{"compound": "Pd6CuTe", "space_group": "Fm-3m, No. 225", "method": "r²SCAN", "width of the hyperbolic range of photon energy [eV]": 0.00, "chroma C*": 1, "lightness L*": 80, "redness a*": 1, "yellowness b*": 0.0, "least plasma energy over polarisations [eV]": 3.76}
{"compound": "Y4Zn2O", "space_group": "C2/m, No. 12", "method": "r²SCAN", "width of the hyperbolic range of photon energy [eV]": 0.09, "chroma C*": 4, "lightness L*": 75.1, "redness a*": 1, "yellowness b*": 4, "least plasma energy over polarisations [eV]": 1.45}
{"compound": "BaPt2SnBi", "space_group": "P21/m, No. 11", "method": "r²SCAN", "width of the hyperbolic range of photon energy [eV]": 0.00, "chroma C*": 13, "lightness L*": 78, "redness a*": 0.00, "yellowness b*": 13, "least plasma energy over polarisations [eV]": 2.24}
{"compound": "Fe6CoSi", "space_group": "P4/mmm", "method": "r²SCAN", "width of the hyperbolic range of photon energy [eV]": 0.00, "chroma C*": 3, "lightness L*": 80, "redness a*": -2, "yellowness b*": 3, "least plasma energy over polarisations [eV]": 4.97}
{"compound": "YPtGe", "space_group": "Pnma", "method": "r²SCAN", "width of the hyperbolic range of photon energy [eV]": 0.00, "chroma C*": 5, "lightness L*": 71, "redness a*": -1, "yellowness b*": 5, "least plasma energy over polarisations [eV]": 3.62}
{"compound": "Sc7Ir2S2", "space_group": "Imm2, No. 44", "method": "r²SCAN", "width of the hyperbolic range of photon energy [eV]": 0.00, "chroma C*": 9, "lightness L*": 70.2, "redness a*": 4, "yellowness b*": 8, "least plasma energy over polarisations [eV]": 0.79}
{"compound": "TaNbC2", "space_group": "R-3m, No. 166", "method": "r²SCAN", "width of the hyperbolic range of photon energy [eV]": 0.00, "chroma C*": 21, "lightness L*": 75, "redness a*": 5, "yellowness b*": 20, "least plasma energy over polarisations [eV]": 6.83}
{"compound": "Nb5W4", "space_group": "I4/mmm, No. 139", "method": "r²SCAN", "width of the hyperbolic range of photon energy [eV]": 0.00, "chroma C*": 2, "lightness L*": 80, "redness a*": 1, "yellowness b*": 2, "least plasma energy over polarisations [eV]": 6.09}
{"compound": "BiNi2O4", "space_group": "Fd-3m", "method": "r²SCAN", "width of the hyperbolic range of photon energy [eV]": 0.00, "chroma C*": 5, "lightness L*": 52, "redness a*": 4, "yellowness b*": -4, "least plasma energy over polarisations [eV]": 1.16}
{"compound": "Pd13Te2", "space_group": "C2/m, No. 12", "method": "r²SCAN", "width of the hyperbolic range of photon energy [eV]": 0.00, "chroma C*": 5.9, "lightness L*": 84, "redness a*": 0.00, "yellowness b*": 6, "least plasma energy over polarisations [eV]": 2.95}
{"compound": "Ba3Rh2In2", "space_group": "C2/m", "method": "r2SCAN+rVV10", "width of the hyperbolic range of photon energy [eV]": 0.00, "chroma C*": 5, "lightness L*": 76.5, "redness a*": 1, "yellowness b*": 5, "least plasma energy over polarisations [eV]": 1.81}
{"compound": "MgZr2N", "space_group": "R-3m, No. 166", "method": "r²SCAN", "width of the hyperbolic range of photon energy [eV]": 0.00, "chroma C*": 11, "lightness L*": 80, "redness a*": -2, "yellowness b*": 11, "least plasma energy over polarisations [eV]": 3.27}
{"compound": "ZrTiCo", "space_group": "Pnma", "method": "r²SCAN", "width of the hyperbolic range of photon energy [eV]": 0.00, "chroma C*": 1, "lightness L*": 79, "redness a*": 0.00, "yellowness b*": -1, "least plasma energy over polarisations [eV]": 2.54}
{"compound": "Pt4BeZn3", "space_group": "P4/mmm, No. 123", "method": "r²SCAN", "width of the hyperbolic range of photon energy [eV]": 0.00, "chroma C*": 4, "lightness L*": 80.6, "redness a*": 0.00, "yellowness b*": 4, "least plasma energy over polarisations [eV]": 6.88}
{"compound": "CaIn2Bi2", "space_group": "P63/mmc", "method": "r²SCAN", "width of the hyperbolic range of photon energy [eV]": 0.00, "chroma C*": 3, "lightness L*": 76, "redness a*": -1, "yellowness b*": -3, "share of sunlight that a flat surface absorbs [%]": 54}
{"compound": "MnAl3", "space_group": "I4/mmm, No. 139", "method": "r²SCAN", "width of the hyperbolic range of photon energy [eV]": 0.00, "chroma C*": 2, "lightness L*": 82, "redness a*": -2, "yellowness b*": -2, "least plasma energy over polarisations [eV]": 3.39}
{"compound": "Hf3AlC2 MAX phase", "space_group": "P63/mmc, No. 194", "method": "r²SCAN", "width of the hyperbolic range of photon energy [eV]": 0.00, "chroma C*": 1, "lightness L*": 73, "redness a*": 0.00, "yellowness b*": 1, "least plasma energy over polarisations [eV]": 1.89}
{"compound": "Ta8W", "space_group": "I4/mmm, No. 139", "method": "r2SCAN+rVV10", "width of the hyperbolic range of photon energy [eV]": 0.00, "chroma C*": 4, "lightness L*": 71, "redness a*": 4, "yellowness b*": -1, "least plasma energy over polarisations [eV]": 6.28}
{"compound": "Mg3Au2Hg", "space_group": "P4/mmm, No. 123", "method": "r²SCAN", "width of the hyperbolic range of photon energy [eV]": 0.00, "chroma C*": 0.1, "lightness L*": 96, "redness a*": 0.00, "yellowness b*": 0.0, "least plasma energy over polarisations [eV]": 8.41}
{"compound": "μ-Nb6Co7", "space_group": "R-3m, No. 166", "method": "r2SCAN+rVV10", "width of the hyperbolic range of photon energy [eV]": 0.00, "chroma C*": 2, "lightness L*": 83, "redness a*": 1, "yellowness b*": 2, "least plasma energy over polarisations [eV]": 1.56}
{"compound": "Bi3PS2", "space_group": "C2/c", "method": "r2SCAN+rVV10", "width of the hyperbolic range of photon energy [eV]": 0.00, "chroma C*": 7, "lightness L*": 81.3, "redness a*": -2, "yellowness b*": -7, "least plasma energy over polarisations [eV]": 4.34}
{"compound": "NdScSb", "space_group": "I4/mmm, No. 139", "method": "r²SCAN", "width of the hyperbolic range of photon energy [eV]": 0.00, "chroma C*": 7, "lightness L*": 67, "redness a*": 2, "yellowness b*": -6, "least plasma energy over polarisations [eV]": 1.10}
{"compound": "Np2Ni3Si5", "space_group": "Ibam, No. 72", "method": "r²SCAN", "width of the hyperbolic range of photon energy [eV]": 0.00, "chroma C*": 2, "lightness L*": 75, "redness a*": 1, "yellowness b*": 2, "least plasma energy over polarisations [eV]": 1.41}
{"compound": "Nd3Cu4Sn4", "space_group": "Immm, No. 71", "method": "r²SCAN", "width of the hyperbolic range of photon energy [eV]": 0.00, "chroma C*": 1, "lightness L*": 74.7, "redness a*": -1, "yellowness b*": -1, "least plasma energy over polarisations [eV]": 2.43}